Calculated properties

LaCu2GaSn(100) surface in No. 129 (slab thickness = 8.7 Å) was studied in HSE (remark: doubtful: it includes the strain energy of another functional's geometry), where its γ_surf equals 1.22 J/m².
ordered TaW0.5Mo1.5N2(110) surface in No. 99 (slab thickness = 8.5 Å) was studied in HSEsol (remark: doubtful: it includes the strain energy of another functional's geometry), where its γ_surf equals 2.55 J/m².
HfPt2(101) surface in No. 139 (slab thickness = 12.7 Å) was studied in PET-OMAD-S (machine-learned potential), where its γ_surf equals 2.21 J/m².
Pt2Al3(11-20) surface in No. 164 (slab thickness = 8.4 Å) was studied in r2SCAN+rVV10 (remark: doubtful: it includes the strain energy of another functional's geometry), where its γ_surf equals 1.77 J/m².
BaScAs(101) surface in No. 129 (slab thickness = 7.9 Å) was studied in GGA-PBEsol, where its γ_surf equals 0.89 J/m².
Within GGA-PBEsol, CoPTe(010) surface in No. 14 (slab thickness = 5.8 Å) is found to have a γ_surf of 1.21 J/m².
Ba2Hf3O8(110) surface in No. 12 (slab thickness = 11.4 Å) was studied in SevenNet-0 (machine-learned potential), where its γ_surf equals 0.75 J/m².
The (100) surface of Ba2HfSe4 in I4/mmm (12.8 Å film) was studied in BEEF-vdW (remark: doubtful: it includes the strain energy of another functional's geometry), where its γ_surf equals 0.43 J/m².
Within r²SCAN, the (10-10) surface of Zn6Se5Te in P31m (18.1 Å film) is found to have a γ_surf of 0.36 J/m².
Within GGA-PBEsol, the (010) surface of LaPtGeSi in P21/m (13.0 Å film) is found to have a γ_surf of 1.27 J/m².
Within r²SCAN, Cs5AgBr4(110) surface in No. 139 (slab thickness = 7.2 Å) is found to have a γ_surf of 0.09 J/m².
Ti5Au2Al(100) surface in No. 139 (slab thickness = 10.0 Å) was studied in HSEsol (remark: doubtful: it includes the strain energy of another functional's geometry), where its γ_surf equals 2.00 J/m².
MgPt5Pd2(100) surface in No. 139 (slab thickness = 9.7 Å) was studied in EAM (force field), where its γ_surf equals 1.76 J/m².
The (101) surface of BaRh2B2 in I4/mmm (7.3 Å film) was studied in GGA-PBEsol, where its γ_surf equals 1.57 J/m².
The (101) surface of Zr2N in I41/amd (8.1 Å film) was studied in r²SCAN, where its γ_surf equals 2.27 J/m².
The (010) surface of TiPtSi2 in Pmn21 (16.7 Å film) was studied in r2SCAN+SOC (remark: doubtful: it includes the strain energy of another functional's geometry), where its γ_surf equals 1.61 J/m².